Task: estimate the r2SCAN result for intermetallic Co$_2$IrAl$_3$ (P4/mmm).
Answer: calculated band gap including spin-orbit coupling 0.00 eV

Q: What does r2SCAN give for intermetallic CrFe$_2$Zn (Cmm2)?
A: The magnetic moment is 1.11 Bohr magnetons per atom.

Q: What does r2SCAN+rVV10 give for potassium mercury zirconium iodide (K$_2$HgZrI$_6$) (R3)?
A: The minimum zirconium–iodine bond distance d$_{min}$ is 2.86 Å, the minimum mercury–iodine bond distance d$_{min}$ is 3.49 Å and the minimum potassium–iodine bond distance d$_{min}$ is 3.50 Å.

Task: estimate the r2SCAN result for intermetallic Fe$_3$Ni$_2$Pd (Cmmm).
Answer: magnetic moment 1.75 Bohr magnetons per atom

Q: What does r2SCAN give for strontium rhodium aluminum silicide (SrRhAl$_4$Si$_2$) (P4/mmm)?
A: The electric field gradient V$_{zz}$ at Al is 2.55 ×10²¹ V/m², the asymmetry parameter η of the Al EFG tensor is 0.75, the magnitude of the Al quadrupole coupling constant is 9.02 MHz, the highest zero-field quadrupole resonance frequency of the Al nuclei is 2.49 MHz, the electric field gradient V$_{zz}$ at Si is 1.75 ×10²¹ V/m² and the asymmetry parameter η of the Si EFG tensor is 0.00.

Q: What does r2SCAN+rVV10 give for thallium ruthenium chloride (TlRuCl$_6$) (C2/c)?
A: The E(VB) − E(VB−1) in the spin channel of the valence-band maximum is 0.23 eV.

Task: estimate the r2SCAN+rVV10 result for ClLiSeSr (R$\bar{3}$m).
Answer: density of states effective mass for electrons 1.5 m0, effective density of states at the conduction band edge at 300 K 4.6e+19 cm^-3, CB1–CB2 separation 0.40 eV, hole effective mass 2.1 m0, hole DOS mass m$_{dh}$ 4.0 m0 and effective valence band density of states (300 K) 2e+20 cm^-3

Task: estimate the r2SCAN result for AlKO$_8$Se$_2$ (P$\bar{3}$).
Answer: formation energy relative to the convex hull 0.0 meV/atom, cohesive energy of the solid 4.18 eV atom⁻¹ and mass per unit volume 3.44 g/cm^3

Task: estimate the r2SCAN+rVV10 shifted to the HSE06 gap result for CdSb2 (P43212).
Answer: ordinary refractive index at 589 nm 4.50 and refractive index at 589 nm for light polarized along c 4.43

Q: What does r2SCAN give for intermetallic CaZrRh (P4/nmm)?
A: The unscreened Drude plasma energy is 3.04 eV, the lowest unscreened intraband plasma energy over electric-field directions is 1.69 eV, the energy of the lowest-lying plasmon is 11.77 eV, the LSPR quality factor −ε′/ε″ (λ = 633 nm) is 0.15, the α$_s$ (opaque sample) is 50 % and the visible light transmittance of a 10 nm film is 39 %.

Q: What does r2SCAN give for intermetallic MgRh$_4$Sn$_6$ (I$\bar{4}$2m)?
A: The spectral reflectance R(λ) at 450 nm is 49 %, the spectral reflectance R(λ) at 550 nm is 48 %, the spectral reflectance R(λ) at 633 nm is 45 % and the spectral reflectance R(λ) at 650 nm is 44 %.

Q: What does r2SCAN give for strontium aluminum germanide (SrAl$_2$Ge$_2$) (P$\bar{3}$m1)?
A: The average Bader charge of Sr is 1.39 e, the average Bader charge of Al is 1.75 e and the average Bader charge of Ge is -2.44 e.

Task: estimate the r2SCAN result for V4MnFe (C2/m).
Answer: Bader volume averaged over V sites 11.8 Å3, Bader volume averaged over Mn sites 14.5 Å3 and Bader volume averaged over Fe sites 14.9 Å3

Q: What does GW (G₀W₀@r2SCAN) give for AgTaF$_6$ (silver hexafluorotantalate) (P4$_2$/mcm)?
A: The calculated E$_g$ is 7.28 eV.

Task: estimate the r2SCAN result for GeK$_2$O$_2$S (C2/m).
Answer: electron band mass 0.47 m0

Q: What does r2SCAN give for intermetallic ZrTi$_2$Zn (P4/mmm)?
A: The N(E$_F$) is 0.73 per eV per atom.